DFT results

The (001) surface of MnCoSi (Pnma) (10.2 Å film) was studied in DFT-PBEsol, where its magnetic moment equals 1.20 μB per atom.

The (11$\bar{2}$0) face of Pb$_{3}$S$_{2}$Se (P$\bar{3}$m1) (8.6 Å thick film) was studied in DFT-PBE, where its ionization energy equals 4.68 eV.

Within HSE06@PBE, a sheet of SnPtS$_{2}$Se$_{2}$ (P2/m) (3-layer stack) is found to have an ionization energy of 6.22 eV.

Within PET-MAD-S 1.6 (machine-learned potential), SnSiGe2 (R3m) is found to have a volume of 25.0 Å³ per atom.

A (0001) film of Si3N4 (about 7 Å thick) was studied in DFT-r2SCAN, where its electron affinity equals 3.61 eV.

Pt3Li3ZnSn (Pmm2) was studied in DFT-PBE, where its density of states within about 0.4 eV of the Fermi level equals 0.401 states/eV per atom.

Within PW91, Zr3NbN4 (Cmmm) is found to have a density of states within about 0.4 eV of the Fermi level of 0.350 states/eV per atom.

Within DFT-PBEsol, the (100) face of GaAl$_{2}$As$_{3}$ (I$\bar{4}$m2) (10.1 Å thick film) is found to have a surface energy of 0.78 J/m².

Within DFT-PBE, Hf-site Bi (BiHf) in hafnium niobium oxide (HfNbO₄) (No. 115) (1/4 substitution) (remark: doubtful) is found to have a density of states within about 0.4 eV of the Fermi level of 0.206 states/eV per atom.

The (001) face of δ′-dititanium nitride (I4$_{1}$/amd) (8.8 Å thick film) was studied in DFT (LDA), where its calculated band gap equals 0.00 eV.

Within DFT-PBE, the (010) surface of YTlGe (Cmcm) (20.7 Å film) (remark: doubtful) is found to have a density of states within about 0.2 eV of the Fermi level of 0.501 states/eV per atom.

InAl$_{2}$P$_{3}$ (Imm2) was studied in DFT-PBEsol, where its lattice constant a equals 3.960 Å, its lattice constant b equals 11.87 Å, its lattice constant c equals 5.602 Å, its density equals 3.300 g/cm³, its mean distance to the nearest neighbour equals 2.391 Å and its shortest distance between two atoms equals 2.363 Å.